DFT results

| formula | space group | case | method | remark | result |
|---|---|---|---|---|---|
| HfTaC2 | P4/mmm | B substituting for C (next to 2 Hf and 4 Ta), 1 in 16 | r2SCAN meta-GGA | - | mean density of states in a window of roughly ±0.4 eV centred on EF 0.210 states/eV per atom |
| ZnFe₇ | No. 123 | dopant pair: middle | DFT (PBEsol) | - | mean density of states in a window of roughly ±0.4 eV centred on EF 0.929 states/eV per atom; spin polarisation near the Fermi level 3.83 %; net μ_spin per cell 31.24 μ_B; maximum spin magnetic moment on a single atom 2.291 μ_B; pair binding energy (negative = bound) -0.166 eV |
| TaNb2N3 | P-6m2 | neutral Ta vacancy, 24-atom cell | r2SCAN meta-GGA | - | mean density of states in a window of roughly ±0.4 eV centred on EF 0.242 states/eV per atom |
| Hf₂Ti₂C₃N | No. 166 | - | DFT-LDA | - | mean density of states in a window of roughly ±0.4 eV centred on EF 0.228 states/eV per atom |
| VNbSe₂S₂ | No. 156 | As-on-Se substitution (next to 3 Nb), 1 out of 8 | rev-vdW-DF2 | - | mean density of states in a window of roughly ±0.4 eV centred on EF 0.623 states/eV per atom; spin polarisation near the Fermi level 10.17 %; maximum spin magnetic moment on a single atom 0.718 μ_B |
| C15 HfNi2 | Fd-3m | - | optB86b-vdW | - | mean density of states in a window of roughly ±0.4 eV centred on EF 0.753 states/eV per atom |
| Pt₃TeSe₅ | No. 156 | P-on-Se substitution (site 3 of 5), x_P = 5% | PBE+D3(BJ) | doubtful: the average over energy may be far from the value at the Fermi level itself, and can even change the other way | mean density of states in a window of roughly ±0.4 eV centred on EF 0.293 states/eV per atom |
| Si3C | P3m1 | - | DFT (PBEsol) | - | mean density of states in a window of roughly ±0.4 eV centred on EF 0.205 states/eV per atom |
| Ni3Sn-type LaAl3 | P63/mmc | - | DFT (PBEsol) | - | mean density of states in a window of roughly ±0.4 eV centred on EF 0.350 states/eV per atom; maximum phonon frequency at Γ (simulation cell) 318.8 cm^-1 |
| SnGe | No. 166 | Mn-on-Sn substitution, 1 out of 14 | DFT (PBEsol) | - | mean density of states in a window of roughly ±0.4 eV centred on EF 0.198 states/eV per atom; spin polarisation near the Fermi level -0.22 %; net μ_spin per cell 3.162 μ_B; maximum spin magnetic moment on a single atom 3.159 μ_B |
| TaTi₃Si₄ | No. 47 | Hf-on-Ti substitution (site 2 of 3), x_Hf = 8.33% | DFT (PBEsol) | - | mean density of states in a window of roughly ±0.4 eV centred on EF 0.583 states/eV per atom |
| Ti3Nb3Al2C4 | P3m1 | - | DFT (PBEsol) | - | mean density of states in a window of roughly ±0.4 eV centred on EF 0.327 states/eV per atom |